Calculated properties

## RuCa<sub>2</sub>SbO<sub>6</sub> (space group C2/m, #12), with the lattice vectors of Ca<sub>2</sub>RuBiO<sub>6</sub>
PBEsol+DMFT results
largest paramagnetic-state d-shell local moment at long times: 0.961 Bohr magnetons
maximum instantaneous local moment of a d shell: 1.395 Bohr magnetons

## NiFe<sub>3</sub> (space group Immm, #71), at a pressure of 2 GPa
PBEsol+DMFT results
largest paramagnetic-state d-shell local moment at long times: 1.918 Bohr magnetons
maximum instantaneous local moment of a d shell: 2.413 Bohr magnetons

## Ti3Ru2Ir (space group I4/mmm), +2.4% biaxial strain in the (001) plane, other dimensions held
PBEsol+DMFT results
largest paramagnetic-state d-shell local moment at long times: 0.128 Bohr magnetons
maximum instantaneous local moment of a d shell: 1.565 Bohr magnetons
quasi-particle mass in units of the bare band mass: 1.152

## Ni<sub>2</sub>VS<sub>6</sub> (space group C2/m, #12)
PBEsol+DMFT results
largest paramagnetic-state d-shell local moment at long times: 0.754 Bohr magnetons
maximum instantaneous local moment of a d shell: 1.865 Bohr magnetons
quasi-particle mass in units of the bare band mass: 1.478

## ZnPt<sub>2</sub>Fe (space group P4/mmm, #123)
PBEsol+DMFT results
largest paramagnetic-state d-shell local moment at long times: 2.707 Bohr magnetons
maximum instantaneous local moment of a d shell: 2.890 Bohr magnetons

## TiS<sub>2</sub>O<sub>6</sub> (space group P-3m1, #164), with the lattice vectors of ZrS<sub>2</sub>O<sub>6</sub>
PBEsol+DMFT results
largest paramagnetic-state d-shell local moment at long times: 0.032 Bohr magnetons
maximum instantaneous local moment of a d shell: 1.181 Bohr magnetons

## AlRhIrMg (space group F-43m, #216), +1% biaxial strain parallel to (001)
PBEsol+DMFT results
largest paramagnetic-state d-shell local moment at long times: 0.017 Bohr magnetons
maximum instantaneous local moment of a d shell: 1.079 Bohr magnetons
quasi-particle mass in units of the bare band mass: 1.040

## Cu<sub>4</sub>Ag<sub>3</sub>InCo<sub>2</sub> (space group Amm2, #38)
PBEsol+DMFT results
largest paramagnetic-state d-shell local moment at long times: 1.407 Bohr magnetons
maximum instantaneous local moment of a d shell: 1.756 Bohr magnetons
quasi-particle mass in units of the bare band mass: 4.871

## GaCo<sub>3</sub>Ru<sub>2</sub> (space group Cmmm, #65), with the lattice vectors of Fe<sub>2</sub>Co<sub>3</sub>Ga
PBEsol+DMFT results
largest paramagnetic-state d-shell local moment at long times: 0.495 Bohr magnetons
maximum instantaneous local moment of a d shell: 1.556 Bohr magnetons
quasi-particle mass in units of the bare band mass: 1.721

## Mn<sub>3</sub>CrHf<sub>2</sub> (space group R-3m, #166)
PBEsol+DMFT results
largest paramagnetic-state d-shell local moment at long times: 0.704 Bohr magnetons
maximum instantaneous local moment of a d shell: 2.138 Bohr magnetons
quasi-particle mass in units of the bare band mass: 1.662

## Ga<sub>2</sub>CuFe (space group P4/mmm, #123), -1.2% strain applied along the [001] axis
PBEsol+DMFT results
largest paramagnetic-state d-shell local moment at long times: 1.054 Bohr magnetons
maximum instantaneous local moment of a d shell: 1.917 Bohr magnetons
quasi-particle mass in units of the bare band mass: 2.679

## PtRhFe (space group I4mm, #107), applied [001]–[100] shear of +3.6%
PBEsol+DMFT results
remark: not the ground state
largest paramagnetic-state d-shell local moment at long times: 2.243 Bohr magnetons
maximum instantaneous local moment of a d shell: 2.636 Bohr magnetons